Computed values

[LDA] HfZrW2O10 [No. 1]: formation energy from the elements = -3.01 eV/atom
[LDA] Co6Ni2Si3Ge [No. 6]: total magnetic moment per atom = 0.22 Bohr magnetons per atom
[PBE0@PBE] Li4AlTaO6 [No. 38], (010) face, thickness t = 10.3 Å: calculated bandgap = 5.95 eV
[PBEsol] BiSbSeTe2, neutral antisite Te on the Bi sublattice in a sheet, 20-atom supercell (remark: doubtful): E_vac − EF = 4.57 eV
[PBEsol] PbGeSSe [Pmn21]: volume per atom = 23.9 Å³/atom
[PBEsol+D3(BJ)] In [No. 194], (0001) face, thickness t = 19.4 Å: density of electronic states g(E) within roughly 0.2 eV on either side of the Fermi level = 0.467 states/eV per atom
[revPBE+D3(BJ)] RbAlGeO4 [No. 173]: volume per atom = 16.2 Å³/atom
[r2SCAN] HfWO5 [No. 51], neutral antisite Hf on the W sublattice, 28-site supercell, all Δμ = 0 relative to the elemental phases (remark: doubtful: it includes the strain energy of another functional's geometry): formation enthalpy = -0.37 eV
[rigid-ion Morse (force field)] rocksalt NiO, (001) face, thickness t = 8.2 Å: surface energy per unit area = 1.11 J/m²
[rigid-ion Morse (force field)] MgZnO2 [R3m], (11-20) surface, 8.2 Å film: surface energy per unit area = 1.28 J/m²
[SevenNet-0 (machine-learned potential)] CuSnO2 [No. 107], (100) face, thickness t = 3.8 Å: surface energy per unit area = 0.45 J/m²
[LDA] Pb2SeS, sheet: EA = 3.50 eV
[PBEsol] AgCuAl3 [No. 156], (11-20) face, thickness t = 4.2 Å: E_vac − EF = 4.47 eV
[r2SCAN] Ca2In [No. 62]: density of electronic states g(E) within roughly 0.4 eV on either side of the Fermi level = 0.697 states/eV per atom
[MS2] CdSbS2Cl [Pnma], (001) surface, 12.8 Å film: calculated bandgap = 1.06 eV
[PBE] NbP [No. 109], neutral missing Nb atom, 36-atom simulation cell, Nb-rich chemical potentials (remark: doubtful): formation enthalpy = 4.47 eV